First-principles data

Within r2SCAN molecular dynamics, the recoil ejection of HfCl3 from the surface of amorphous HfO2 with 6.7 OH per nm², then modified (added HCl: 5.0 per nm²) (8.154 eV recoil along the outward surface normal applied to HfCl₃ as a unit, bridging ligands included, 4 Hf-O and 1 Cl-Hf surface bonds, Hf 1.85 Å beneath the topmost atom, 1.19 nm² supercell, T = 0 K, single MD trajectory, fragment taken as the kicked atoms with any ligands carried along, less any that detached) (remark: may be off, as the trajectory didn't conserve energy well; a learned potential made the glass) is found to have a backward pull on the departing fragment at 23.8 fs of 5.57 eV/Å, a backward pull on the departing fragment at 50.8 fs of 4.23 eV/Å, a backward pull on the departing fragment at 88.3 fs of 2.12 eV/Å, a backward pull on the departing fragment at 134.8 fs of 1.53 eV/Å, a backward pull on the departing fragment at 200.8 fs of 0.35 eV/Å and a backward pull on the departing fragment at 274.44 fs of -1.02 eV/Å.